{"formula": "Sc5Sb4S", "sg": "I4/mmm", "xc": "r2SCAN+rVV10", "ρ [g/cm3]": 5.21, "E_compound − E_competing phases [meV atom⁻¹]": 54, "E_coh [eV atom⁻¹]": 4.82, "total density of states (TDOS) at E_F [per eV per atom]": 0.26}